Computed values

| compound | symmetry | functional | electron band mass [m_e] |
|---|---|---|---|
| Cs<sub>3</sub>Cl<sub>2</sub>Br | P-6m2, No. 187 | PBE+D3(BJ) | 0.39 |